{"compound": "Al-substituted polar orthorhombic Hf0.5Zr0.5O2 with Al on 6.25% of cation sites and 1.56% of the O sites vacant to compensate it", "system": "stress-free, one quasi-random Hf15Zr15Al2O63 cell, single domain, axis 1 the long one and 3 along the polarization as counted from fluorite", "method": "r2SCAN+rVV10", "remark": "not checked against measurements", "e33 [C/m2]": -1.37, "e31 [C/m2]": -1.73, "e32 [C/m2]": -1.68, "e15 [C/m2]": -0.28, "e24 [C/m2]": 0.94}
{"compound": "Zr (zirconium)", "space_group": "P63/mmc", "system": "N_i defect, most stable site, N next to 6 Zr", "method": "DFT-r2SCAN", "shortest N-Zr interatomic distance [Å]": 2.25, "separation of the nitrogen atom from the closest ideal N-neighboring zirconium lattice site [Å]": 2.27}
{"compound": "a Si dangling bond (backed by two Ge and one O) near the interface of HfO2/SiO2 on Si0.75Ge0.25(001) strained to Si", "system": "0.4 Å into the Si0.75Ge0.25 from interface 4, the lower (001) face of Si0.75Ge0.25 against SiO2, total charge +1, reaction: Si-H + H on an anion → bare Si + H2", "method": "HISS", "remark": "one path at one site in one model; the reactants have a lower arrangement; the same calculation in HSE06 missed its lab check", "forward reaction barrier [eV]": 1.04, "ΔE_rxn [eV]": 0.35}
{"compound": "SiI3N(CH3)2(ads) on TiSi2(021) (C49 structure, Si termination, a < c < b)", "method": "optB88-vdW//rev-vdW-DF2", "remark": "the same calculation in rev-vdW-DF2 missed its lab check; some starts fell apart, so it may be short-lived", "adsorption energy ΔE_ads (exothermic negative) [eV]": -0.97, "E_f vs. CH4(g), NH3(g), SiH4(g), HI(g) and H2(g) [eV]": -1.73}
{"compound": "PF3⁻ formation from gaseous Mo(CO)5(PF3) by electron-induced ion-pair dissociation, leaving Mo(CO)5⁺", "method": "r2SCAN-D4//ωB97X-D3(BJ)", "remark": "not checked against measurements", "thermochemical threshold at 0 K [eV]": 10.25}
{"compound": "4H-silicon carbide", "system": "Cu_C defect, 4H polytype, quasi-cubic (k) C site, neutral, 3 unpaired electrons, 1e20 defects/cm³", "method": "r2SCAN + T-matrix and Boltzmann transport", "remark": "this method missed its lab check; leaves out scattering by the defect's spin or reorientation", "mean phonon-defect scattering rate at 2 THz (force-constant perturbation only) [ns⁻¹]": 0.19, "mean phonon-defect scattering rate at 3 THz (force-constant perturbation only) [ns⁻¹]": 1.1, "mean phonon-defect scattering rate at 4 THz (force-constant perturbation only) [ns⁻¹]": 4.8, "mean phonon-defect scattering rate at 6 THz (force-constant perturbation only) [ns⁻¹]": 210, "mean phonon-defect scattering rate at 8 THz (force-constant perturbation only) [ns⁻¹]": 120, "mean phonon-defect scattering rate at 12 THz (force-constant perturbation only) [ns⁻¹]": 110}
{"compound": "hexagonal lanthanum oxide", "space_group": "P-3m1", "system": "Sb_La defect, in its lowest form at each charge", "method": "DD-r2SCAN", "remark": "not checked against measurements", "relaxation volume of the defect with charge 0 [Å^3]": -1.3, "strain derivative of the formation energy in charge state 0 under tensile biaxial strain in the (001) plane [meV/%]": 45, "strain derivative of the defect formation energy under uniaxial tension along [100], charge state 0 [meV/%]": 9}
{"compound": "W (tungsten)", "space_group": "Im-3m", "system": "one sulfur atom captured by a single vacancy, S next to 9 W, including the vacancy's formation, S taken from H2S with release of H2", "method": "PBEsol on rescaled r2SCAN geometries", "remark": "not checked against measurements", "dissolution energy neglecting zero-point vibrations [eV]": 2.20, "zero-point-corrected dissolution energy (zero-point term from r²SCAN) [eV]": 2.10}
{"compound": "hydrogenated a-SiCN containing 21 atom % H (Si46N32C26H28 supercell)", "system": "reaction Si-C + HF → Si-F + H-C of one molecule with one Si-C bond, at one 1.91 Å bond picked as typical, with the attacked Si bonded to 2 N and 2 C, and the leaving C to 4 Si at angles of 98°, 118° and 137° to the bond, in the product", "method": "r2SCAN+rVV10", "remark": "the glass is a bond-switching model; other bonds change too", "Bader charge on the attacked Si atom [e]": 2.95, "Bader effective charge of the departing C atom [e]": -2.07, "Bader effective charge of the F atom originating from the molecule [e]": -0.88, "net Bader charge on the transferring H [e]": -0.01}
{"compound": "second transition state for H3PO4-assisted hydrolysis of the Si–N bond in the silicon nitride cluster model Si(NHSiH3)2(OH)-NHSiH3 in aqueous solution", "system": "3 further explicit waters, etchant at 1 mol/L, associative path; at this point: H transfer", "method": "B3LYP-D4/C-PCM", "r(Si–N_leaving) [Å]": 2.042, "imaginary frequency magnitude [1/cm]": 978}
{"compound": "Ru (0001), bare", "system": "reaction Hf(NMe2)4 → Hf(NMe2)3* + NMe2* (Hf(NMe2)4 = tetrakis(dimethylamido)hafnium) at a full inhibitor layer of 1,3-dimethylimidazol-2-ylidene (bound by IMe → C5H7N2* + ½ H2; 3.8 per nm²), 1.57 nm² cell, gas at 10 Pa", "method": "transition-state theory on rev-vdW-DF2//r2SCAN+rVV10", "remark": "not checked against measurements; from a constrained structure, not a true saddle; the final products' energy is unknown; with estimated vibrations", "log10 of the site-normalised net rate (s⁻¹) at 150 °C, parallel reactions not considered": -85.6, "log10 of the site-normalised net rate (s⁻¹) at 250 °C, parallel reactions not considered": -70.6, "log10 of the site-normalised net rate (s⁻¹) at 350 °C, parallel reactions not considered": -60.3}
{"compound": "Cl at the coincidence interface of Ir(111) with bcc Ta(110)", "system": "one solute atom per 0.77 nm², matched at 6:5 surface cells, rotated by 19.5°, Ta strained by 0.8% and -1.3%", "method": "RPBE", "remark": "the same calculation in r2SCAN missed its lab check; an idealized interface, with no sites tried inside the Ta; the conductor would break within itself first", "Δ(2γ_int) per solute atom in the Rice-Wang model, solute on the Ir fracture surface (negative = embrittling) [eV]": -4.17}
{"compound": "otherwise hydrogen-covered (110) surface of silicon", "system": "reaction GeH3SiH3(g) → GeH3* + SiH3* (dissociative adsorption) at two bonded surface atoms (bare Si and bare Si), 1.25 nm² cell", "method": "RPBE//r2SCAN+rVV10", "remark": "not checked against measurements", "adsorption energy E_ads of the reactant (negative = exothermic) [eV]": 0.14, "E(product) − E(separated reactants) [eV]": -1.50}
{"compound": "tetragonal (P42/nmc) ZrO2 with Si on 9.38% of the cation sites", "system": "stress-free, one quasi-random Zr29Si3O64 cell", "method": "DFT (LDA)", "remark": "not checked against measurements; the cell is held, and may deform if free", "average high-frequency dielectric constant ε∞": 5.39}
{"compound": "AlN (aluminum nitride)", "system": "Cd_Al defect, net spin 1 μB at charge 0 and 0 μB at charge -1", "method": "HISS", "remark": "such values missed their lab check", "PL FWHM (0 K, electron capture, initial charge 0) [eV]": 0.51, "luminescence band width at 0 K for capture of a hole by the defect with charge -1 [eV]": 0.46}
{"compound": "the gas-phase reaction Ta(NtBu)Cl3 → Ta(NtBu)Cl2 + Cl", "method": "CCSD(T)//PBE0-D3(BJ)", "reaction enthalpy for bond cleavage at 298 K [kJ/mol]": 470.5}